Calculated properties

Q: What does RPBE ΔSCF on r²SCAN+rVV10 geometries give for a surface Ni atom (bonded to H and 5 Si, and to Si of the adsorbate; 0.2 Å above the adsorbate-free surface's top heavy atom) beside intact adsorbed SiH3 on NiSi(010) (clean surface, Pnma indexing, b = shortest axis) (surface concentration Γ = 0.89 nm⁻²) (remark: its lab check passed, but had no case like this; the thin slab distorts; the surface is metastable, as it has a lower form; at best metastable, as a reacted form is lower)?
A: The core-level Ni 2p3/2 binding-energy shift (relative to the substrate's own line) is -0.53 eV.